Calculated properties

Calculations on near-interface W_In in an a-HfO2/a-In3GaZn2O8 stack (3.0 Å into the amorphous In3GaZn2O8 from interface 1) with r²SCAN (remark: one site in one model; shallow levels aren't counted) yield a Fermi-level-independent charge state in the band gap of amorphous In3GaZn2O8 of 3 e.

Calculations on the gas-phase dissociative electron attachment e⁻ + CH3 → CH2 + H⁻ with B2GP-PLYP-D3(BJ)//ωB97X-D3(BJ) (remark: not checked against measurements) yield a thermochemical threshold Eth(0 K) of 4.16 eV.

With r2SCAN + T-matrix and Boltzmann transport, we obtain for the W_Si defect in beta-SiC (charge +2, no free-carrier scattering) (remark: this method missed its lab check on dopants that give free carriers; the defect's scattering is probably a little low) a threshold defect concentration (10% decrease in lattice thermal conductivity κ_lat, 300 K) of 1.1e+18 cm^-3 and a threshold defect concentration (50% decrease in lattice thermal conductivity κ_lat, 300 K) of 3.2e+19 cm^-3.

With transition-state theory on rev-vdW-DF2//r2SCAN+rVV10, we obtain for the reaction pyridine → C5H5N(H)* (in which the surface's O-H bond parts, with what it took from the surface in brackets) on amorphous WO3, OH coverage 4.1 nm⁻² (native WOx model) (1.46 nm² cell, gas at 10 Pa) (remark: this method missed its lab check on sticking probabilities; no saddle was found; one patch of a glass that a learned potential made) a log10 of the forward rate per site in s⁻¹ at 250 °C, ignoring the reverse reaction of 4.4.

Calculations on the reaction O-WF5* + NH3 → O-WF4(NH2)* + HF (co-reactant's ligand exchange; following O-H* + WF6 → O-WF5* + HF; the grafted W is bonded to one O of the surface) on α-cristobalite SiO2(101) with 4.9 single silanols per nm² (1.63 nm² cell) with ωB97M-V//r2SCAN+rVV10 (remark: not checked against measurements; other bonds change too) yield a reaction energy from separated reactants to separated products of 0.45 eV.

With RPBE, we obtain for the Ni_Al defect in B2 AlNi in Pm-3m (remark: not checked against measurements) a relaxation volume ΔV_rel of -2.7 Å^3, a rate of change of formation energy with (001) in-plane biaxial tensile strain of 17 meV/% and a dE_f/dε (uniaxial stress ∥ [100], tensile ε > 0) of 5 meV/%.

With HSE06, we obtain for Al4W in Cm (r2SCAN structure, axes c < a < b) a ρλ (constant λ, from direction-averaged σ) of 36.0 ×10⁻¹⁶ Ω m².

Calculations on Mo(110)-(2×1)-O (0.5 ML, threefold hollow sites) after adsorption of 14.3 F atoms/nm² (1.12 nm² cell) with r2SCAN+rVV10 (remark: a rebuilt layer, which a real surface needn't reach; this method missed its lab check on level shifts) yield an electron work function of 6.75 eV and a Δφ vs. the unmodified surface of 1.58 eV.

Calculations on the gas-phase dissociation RuH(PF3)2 → RuH(PF3) + PF3 with B2GP-PLYP-D3(BJ)//ωB97X-D3(BJ) (remark: not checked against measurements) yield an energy required to break the bond at T = 0 K of 1.80 eV.

Calculations on a vacancy of O in monoclinic HfO2 in P21/c (charge -1, spin 1/2, on the O site with 4 Hf at a mean 2.20 Å, about C1 symmetry, nucleus: O with 3 Hf at 2.04 to 2.12 Å, 5.14 Å from the atom with the most spin) with r2SCAN on HSE06 geometries (remark: in a test radical the isotropic part was over 25% off the all-electron value) yield a ¹⁷O isotropic hyperfine coupling constant of -7.74 MHz and a ¹⁷O dipolar hyperfine coupling T (A∥ = a_iso + 2T) of -0.69 MHz.

Calculations on the reaction Al(HCOO)2* + F* + HCOOH(g) → Al(HCOO)3* + HF(g) at the added Al atom (originally bonded to 5 F) on α-AlF3(01-12) with a single AlF3 ad-unit (1.92 nm² cell) with ωB97M-V//r2SCAN+rVV10 (remark: not checked against measurements; a state may be metastable) yield a reaction energy of the ligand's uptake of 0.29 eV.

With rev-vdW-DF2, we obtain for CCC on Ir(111) a nearest-neighbour C_ads–Ir_surf distance of 2.04 Å and an internal C-C bond length of the adsorbate of 1.39 Å.

With RPBE//r2SCAN+rVV10, we obtain for the etch step *Zr + *OH + HF(g) → *Zr-F + H2O(g) (HF turning OH into H2O) on ZrO2(001) in the monoclinic phase, hydroxylated with 7.5 bridge-site OH per nm² (1.07 nm² cell) (remark: not checked against measurements; other bonds change too) an overall reaction energy at the most favorable site found, separated reactants to separated products of -0.59 eV.

With r²SCAN, we obtain for the B_i defect in RuSi in Pm-3m (most stable site, B next to 2 Si and 4 Ru, B taken from α-rhombohedral B) (remark: not checked against measurements) a solution energy without ZPE correction of 2.78 eV.

With ωB97M-V/C-PCM//B3LYP-D4, we obtain for the oxidation of the Si-Si bond in the silicon cluster model Si(OH)3-SiH3 by HOCl in aqueous solution (3 further explicit waters, etchant at 1 mol/L, an alternative to the lowest path found, multistep oxidation) (remark: this method missed its lab check) a Gibbs free energy of activation ΔG‡ at 25 °C for the greatest climb from the reactants or any previously reached minimum of 86.6 kJ/mol.

With HSE06 on r2SCAN geometries, we obtain for a Ga atom (bonded to 5 O at 1.87 to 2.12 Å) in amorphous phase of In-Ga-Zn-O with 2:2:1 cation stoichiometry (defect-free, quenched sample 6) (remark: such values missed their lab check; a learned potential made the glass) a NQCC C_Q for Ga-71 of 16.6 MHz.

Calculations on MgAu2Ga in P63/mmc with r2SCAN with spin–orbit coupling (remark: not checked against measurements) yield an a-axis Drude plasma energy squared of 49.2 eV² and a cc component of the squared intraband plasma frequency, (ħω_p,cc)² of 17.1 eV².

Calculations on the V_N defect in sinoite (Si2N2O) (charge -1) with r²SCAN (remark: the vacancy's electrons may be shared out unevenly) yield a Bader charge of one Si atom 3.5 Å from the defect center of 3.12 e and a Bader charge of one O atom 3.5 Å from the defect center of -1.64 e.

Calculations on the reaction Mo((CH3)3CNH)(NH)* → Mo((CH3)3CNH2)N* on Mo/N-terminated β-Mo2N(001) with rev-vdW-DF2 yield a d(N–H) at the transition state for the bond being cleaved of 1.25 Å, a nitrogen-hydrogen distance in the activated complex (bond being formed) of 1.43 Å, an imaginary frequency of the transition state (magnitude, rigid slab) of 1463 1/cm, a net charge on the adsorbate at the saddle point (Bader partitioning) of -0.39 e and a ZPVE correction to the forward barrier height of -0.11 eV.

Calculations on N2O on an a-InGaZnO4 surface with an OH density of 6.9 nm⁻² (coverage 0.86 per nm², intact) with r2SCAN+rVV10 (remark: one small patch, and a learned potential made the glass; the surface is metastable, as it has a lower form) yield an energy cost of deforming the surface to its adsorbed geometry of 0.03 eV, an E(adsorbate in adsorbed geometry) − E(relaxed free adsorbate) of 0.00 eV, an interaction energy between the distorted adsorbate and distorted surface of -0.46 eV, a non-local dispersion part of the adsorption energy of -0.17 eV, an adsorption-induced change in zero-point energy of 0.03 eV and a highest adsorbate harmonic frequency of 2359 1/cm.

With ωB97M(2)//PBE0-D3(BJ), we obtain for the gas-phase reaction SiMe3(NEt2) → SiHMe3 + EtN=CHMe (remark: not checked against measurements) an enthalpy of reaction at 298 K of 126.8 kJ/mol.

Calculations on a Zn atom (bonded to 4 O; 2.79 Å from the defect) at interstitial H (charge -1; as H on metal; nearest metals Zn at 1.6 Å, Zn at 1.7 Å, Zn at 2.6 Å, Zn at 2.6 Å and Zn at 2.8 Å) in amorphous InZnO_x (In/Zn = 1/3) with r²SCAN (remark: such values missed their lab check; a learned potential made the glass; usually not the lowest form at this charge; includes a lasting rearrangement of the glass) yield a ⁶⁷Zn NMR quadrupolar coupling parameter C_Q of 19.1 MHz and an electric-field-gradient (EFG) asymmetry η of 0.27.

Calculations on an O atom (bonded to 4 In at 2.20 to 2.44 Å) in amorphous phase of In-Ga-Zn-O with 10:1:1 cation stoichiometry (defect-free, quenched sample 2) with LAK on r2SCAN geometries (remark: such values missed their lab check; a learned potential made the glass; the sign means little, as η is near 1) yield an electric quadrupole coupling constant C_Q of the O-17 nucleus of 2.45 MHz.

With PBEsol on HSE06 geometries, we obtain for the V_N defect in GaN (charge +2, spin 1/2, about C3v symmetry, nucleus: Ga with 4 N at 1.93 to 2.00 Å, 5.3 Å from the atom with the most spin, mean of 3 alike) (remark: this charge is never the stable one; rough, as it's sensitive to the k-mesh; the isotropic part lacks core polarization) a Fermi contact term for ⁶⁹Ga of 25.6 MHz and a Ga-69 dipolar hyperfine constant A_dip (A∥ = A_iso + 2A_dip) of 1.26 MHz.